Calculated properties

compound	symmetry	case	method	result
RuCoGa2	Fm-3m	(110) surface, 4.1 Å film	r²SCAN	mean distance to the closest neighbouring atom 2.571 Å; film thickness measured between the outermost atomic centers 2.661 Å; min. internuclear distance 2.555 Å
MgRhZn	-	(001)-cut slab, ca. 14 Å thick, in the ordered crystal's own setting, outermost Mg sites occupied by In	PBEsol	mean distance to the closest neighbouring atom 2.591 Å; thickness between the outermost atoms 11.77 Å; nearest-neighbor distance between a substituted site and the rest of the film 2.741 Å
Mg3Au4Zn	P4/mmm	(110) surface, 6.9 Å film	r²SCAN	mean distance to the closest neighbouring atom 2.760 Å; film thickness measured between the outermost atomic centers 4.782 Å; min. internuclear distance 2.729 Å
C4FeSc3	Immm	(010) face, film thickness 8.6 Å	r²SCAN	mean distance to the closest neighbouring atom 1.811 Å; film thickness measured between the outermost atomic centers 7.695 Å; min. internuclear distance 1.341 Å